DFT results

Within GGA-PBEsol, Na2Li2SrP2(11-20) surface in R-3m (11.1 Å film) is found to have an ionization energy of 3.54 eV.

scheelite EuVO4(001) surface (8.5 Å film) was studied in HSE, where its ionization energy equals 8.20 eV.

Within vdW-DF2, the (11-20) surface of ZnBi2O6 in P-31m (8.2 Å film) is found to have an ionization energy of 8.15 eV.

B2O3-II(010) surface (9.2 Å film) was studied in LDA, where its ionization energy equals 8.20 eV.

The (0001) surface of Ca3InN3 in P63/m (5.0 Å film) was studied in rMS-RPBEl, where its ionization energy equals 3.77 eV.

Within GGA-PBEsol, a (110) thin film of ZrO2 (about 7 Å thick, with Se for the outermost O) is found to have an ionization energy of 4.62 eV.

AgSnSb(110) surface in F-43m (7.1 Å film) was studied in HSE, where its ionization energy equals 4.37 eV.

Within TASK, ordered NaCl0.8Br0.2(010) surface in C2/m (6.0 Å film) is found to have an ionization energy of 6.26 eV.